First-principles data

## cubic O₃SrTi, point defect Gd_Ti, x_Gd = 25%
TASK results
theoretical maximum bandgap in the neighbourhood of the Fermi energy: 3.080 eV
theoretical energy of the lowest unoccupied state relative to the highest occupied state: 0.000 eV
experimental value: undoped O3SrTi (Pm-3m): band gap = 3.2 eV (298 K)